DFT results

Task: estimate the DD-PBE0 on HSE06 geometries result for the complex formed by Ca at the Hf position and Nb at the Hf position in m-hafnium(IV) oxide (charge 0, spin 1/2, about C1 symmetry, nucleus: Hf with 7 O at 2.04 to 2.20 Å, 2.09 Å from the atom with the most spin) (remark: this charge is never the stable one; the isotropic part lacks core polarization).
Answer: isotropic component of the ¹⁷⁷Hf hyperfine tensor -21.3 MHz and dipolar ¹⁷⁷Hf hyperfine coupling constant T (A∥ = a_iso + 2T) -0.77 MHz

Task: estimate the r²SCAN+rVV10 result for a Hf atom (bonded to 11 C and O, and to F of the surface) of intact adsorbed Hf(MeCp)2Me(OMe) on amorphous SiO2 with 4.1 F per nm² (coverage 0.69 per nm²) (remark: one small patch, and a learned potential made the glass; the surface is metastable, as it has a lower form; partly dissociated, with a bond stretched by over 18%).
Answer: shortest Hf–C bond length 2.27 angstrom, longest Hf-C bond distance 2.59 angstrom, r(Hf-O) 2.34 angstrom, bond length between adsorbate Hf and surface F 2.20 angstrom and height above the topmost non-hydrogen atom of the adsorbate-free surface 1.9 angstrom

Q: What does optB86b-vdW on r²SCAN geometries give for Zr at the Si position in TiSi (titanium monosilicide) (space group Pnma, no. 62) (chemical potentials bounded by the elemental phases or spontaneous vacancy formation, competing compounds not considered) (remark: not checked against measurements)?
A: The solution energy of Zr under Ti-rich conditions, relative to bulk Zr is 2.02 eV and the solution energy of Zr under Si-rich conditions, relative to bulk Zr is 3.56 eV.